DFT results

Ba2MgF6 (I4/mmm) | r2SCAN | volume 14.8 Å3/atom
SrBeF4 (P21/c), CB electrons | r²SCAN + spin-orbit coupling | thermopower S with 1e+18 carriers/cm³ at 600 K -506 uV/K | thermopower S with 1e+19 carriers/cm³ at 600 K -310 uV/K | thermopower S with 1e+20 carriers/cm³ at 600 K -132 uV/K
BaPt2S3 (P41212), holes | r²SCAN + spin-orbit coupling (remark: The undoped crystal's own electrons and holes change the coefficient by 10 μV/K or more up to 10¹⁸ per cm³ at 900 K, and the second set's often at heavier doping and lower temperature too. Those values hang on the gap, and on giving electrons and holes the same relaxation time. r2SCAN usually makes a gap too narrow. HSE06 gives these bands a gap of 2.06 eV) | thermopower S with 1e+18 carriers/cm³ at 300 K 520 uV/K | thermopower S with 1e+19 carriers/cm³ at 300 K 325 uV/K | thermopower S with 1e+20 carriers/cm³ at 300 K 151 uV/K | thermopower S with 1e+21 carriers/cm³ at 300 K 79 uV/K
BiPtSe (P213) | r2SCAN | upper limit of the phonon spectrum 171 cm^-1 | average phonon wavenumber 113 cm^-1 | Debye temperature θ_D from the average phonon frequency 218 K | largest gap in the phonon spectrum 12 cm^-1 | phonon zero-point energy E_ZP 21.1 meV/atom | c_v at 298 K 0.151 J/(g K)
Ca2BiMnO6 (Cmc21), at 600 kelvin | r²SCAN+U | median heat-carrier MFP 8.4 nm | median v_g (heat carriers) 2.4 km/s | median relaxation time τ of the heat carriers 3.2 ps
Sr2LaNbO6 (P21/c), holes | HSE06 + spin-orbit coupling (remark: The holes are so heavy that they may hop rather than move in bands, which the calculation assumes) | thermopower S with 1e+18 carriers/cm³ at 300 K 774 uV/K | thermopower S with 1e+19 carriers/cm³ at 300 K 575 uV/K | thermopower S with 1e+20 carriers/cm³ at 300 K 377 uV/K | thermopower S with 1e+21 carriers/cm³ at 300 K 181 uV/K
La3PtGa5O14 (P321) | r2SCAN (remark: signs depend on the cell's orientation) | second harmonic generation (SHG) coefficient d11 -2.81 pm/V
NiU3O10 (P-1), at 300 kelvin | r²SCAN+U | ω at 50% κ_ph accumulation 51 cm^-1 | ω at 90% κ_ph accumulation 227 cm^-1
BaSrAg2As2 (P-3m1), CB electrons | HSE06 + spin-orbit coupling | thermopower S with 1e+18 carriers/cm³ at 900 K -59 uV/K | thermopower S with 1e+19 carriers/cm³ at 900 K -445 uV/K | thermopower S with 1e+20 carriers/cm³ at 900 K -296 uV/K | thermopower S with 1e+21 carriers/cm³ at 900 K -128 uV/K
Ca5MgS6 (C2/m), at 600 K | r2SCAN | a-axis phonon thermal conductivity κ_ph 4.1 W/m-K | κ_L,b 3.9 W/m-K | c-axis phonon thermal conductivity k_ph 4.0 W/m-K
Ti4MoIr3 (I4/mmm) | r2SCAN | ω_p 3.9 eV | rms Fermi velocity 0.40 ×10⁶ m/s | N(E_F) for both spins 0.55 per eV per atom | total e–ph coupling constant 0.47 | transport electron-phonon coupling constant 0.49 | energy below which phonons contribute 50% of the transport coupling constant λ_tr 13 meV
Mn6O7F5 (Cm) | r²SCAN+U and HSE06 | elastic constant C11 170 GPa | elastic constant C12 56.6 GPa | elastic constant C13 103 GPa | elastic constant C22 449 GPa | elastic constant C23 74.6 GPa | elastic constant C33 207 GPa
Hg2CdSe2S (Cmc21), CB electrons | r²SCAN + spin-orbit coupling (remark: The undoped crystal's own electrons and holes change the coefficient by 10 μV/K or more up to 10¹⁸ per cm³ at 600 K and up to 10¹⁹ at 900 K, and the second set's often at heavier doping and lower temperature too. Those values hang on the gap, and on giving electrons and holes the same relaxation time. r2SCAN usually makes a gap too narrow. HSE06 gives these bands a gap of 0.54 eV) | (S²σ/τ)_max at T = 300 K subject to abs(S) ≥ 100 μV/K 0.49 ×10¹⁰ W/(m K² s) | (S²σ/τ)_max at T = 600 K subject to abs(S) ≥ 100 μV/K 1.7 ×10¹⁰ W/(m K² s) | (S²σ/τ)_max at T = 900 K subject to abs(S) ≥ 100 μV/K 3.5 ×10¹⁰ W/(m K² s)
Mg2Ge2As3P (C2), at 600 K | r2SCAN | third- to second-order force ratio F_3/F_2 in percent at classical thermal displacements 25 | % of heat-carrying phonon scattering from 4ph processes 14 | Wigner coherence term as a percentage of total κ_L 2
CaRe3(OH)3S4·3H2O (P-3) | r²SCAN+rVV10 | vibrational Helmholtz free energy at 50 K 155 meV/atom | vibrational Helmholtz free energy at 100 K 154 meV/atom | vibrational Helmholtz free energy at 200 K 146 meV/atom | vibrational Helmholtz free energy at 298 K 132 meV/atom | vibrational Helmholtz free energy at 600 K 61 meV/atom | vibrational Helmholtz free energy at 1000 K -80 meV/atom
KPrSiS4 (P21) | r²SCAN+rVV10 and r²SCAN (remark: signs depend on the cell's orientation) | piezoelectric modulus e34 -0.05 C m⁻² | piezoelectric modulus e36 0.04 C m⁻²
Sr5Al2As6 (Pbam), at 300 kelvin | r²SCAN+rVV10 | a-axis phonon thermal conductivity κ_ph 2.4 W/m-K | κ_L,b 2.0 W/m-K | c-axis phonon thermal conductivity k_ph 3.6 W/m-K
BiB2O4(OH) (P31), at 300 kelvin | r2SCAN | a-axis phonon thermal conductivity κ_ph 0.99 W/m-K | κ_L,b 0.99 W/m-K | c-axis phonon thermal conductivity k_ph 1.9 W/m-K
Li2CuAs (P63/mmc) | r²SCAN + spin-orbit coupling (remark: The undoped crystal's own electrons and holes change the coefficient by 10 μV/K or more up to 10²¹ per cm³ at 300 K, up to 10²¹ at 600 K and up to 10²¹ at 900 K, and the second set's often at heavier doping and lower temperature too. Those values hang on the overlap, and on giving electrons and holes the same relaxation time. r2SCAN can close a real gap. HSE06 gives these bands no gap) | undoped Seebeck coefficient α at 300 K (scattering rate ∝ DOS) 16 uV/K | undoped Seebeck coefficient α at 600 K (scattering rate ∝ DOS) -1 uV/K | undoped Seebeck coefficient α at 900 K (scattering rate ∝ DOS) -12 uV/K
Gd2Ge2O7 (Fd-3m) | r2SCAN | root-mean-square displacement of Gd along one axis at 298 K 0.070 Å | root-mean-square displacement of Ge along one axis at 298 K 0.052 Å | root-mean-square displacement of O along one axis at 298 K 0.066 Å
Cu3VO6 (Cmc21) | r2SCAN | theoretical E_g (nonpolar reference) 0.31 eV
HfZrO4 (Cmmm) | r2SCAN | thermal expansion coefficient along the a axis at 300 K 1.8 10⁻⁶/K | axial thermal expansivity (1/b)(db/dT) at 300 K 2.3 10⁻⁶/K | linear thermal expansion coefficient along the c axis at 300 K 5.5 10⁻⁶/K
D03 Fe3Co (Fm-3m) | PBEsol | resistivity ρ at 300 K 5.7 μΩ cm
KCa(NH2)3 (P21/c) | r2SCAN | largest ω_LO among the polar modes 3481 cm^-1
Sn2SeS3 (Cm) | HSE06 + spin-orbit coupling | undoped Seebeck coefficient α at 900 K (scattering rate ∝ DOS) -820 uV/K
In4AsP3 (Amm2) | r2SCAN (remark: signs depend on the cell's orientation) | second harmonic generation (SHG) coefficient d32 95.9 pm/V | second harmonic generation (SHG) coefficient d31 -95.2 pm/V | second harmonic generation (SHG) coefficient d33 2.28 pm/V
Na4SiO4 (P-1), at 600 K | r2SCAN | a-axis phonon thermal conductivity κ_ph 1.8 W/m-K | κ_L,b 1.7 W/m-K | c-axis phonon thermal conductivity k_ph 1.8 W/m-K
YMg2Cu9 (P63/mmc) | r2SCAN | Δa/a (%) per 1% ΔV/V 0.34 | percent change in lattice parameter c per 1% change in volume 0.32
La3WN5 (I4/mcm), holes | r²SCAN + spin-orbit coupling (remark: The undoped crystal's own electrons and holes change the coefficient by 10 μV/K or more up to 10¹⁸ per cm³ at 900 K, and the second set's often at heavier doping and lower temperature too. Those values hang on the gap, and on giving electrons and holes the same relaxation time. r2SCAN usually makes a gap too narrow. HSE06 gives these bands a gap of 1.57 eV) | thermopower S with 1e+18 carriers/cm³ at 900 K 474 uV/K | thermopower S with 1e+19 carriers/cm³ at 900 K 577 uV/K | thermopower S with 1e+20 carriers/cm³ at 900 K 386 uV/K | thermopower S with 1e+21 carriers/cm³ at 900 K 190 uV/K
BaAuAs (P63/mmc) | r²SCAN+rVV10 | Δa/a (%) per 1% ΔV/V 0.24 | percent change in lattice parameter c per 1% change in volume 0.52
Sr4CaF10 (I4/m), CB electrons | r²SCAN + spin-orbit coupling | largest ratio of power factor to scattering time at 300 K 3.1 ×10¹⁰ W/(m K² s) | largest ratio of power factor to scattering time at 600 K 8.5 ×10¹⁰ W/(m K² s) | largest ratio of power factor to scattering time at 900 K 15 ×10¹⁰ W/(m K² s)
MgTeO3 (Pnma) | r2SCAN | mean energy of the longitudinal polar phonons 64 meV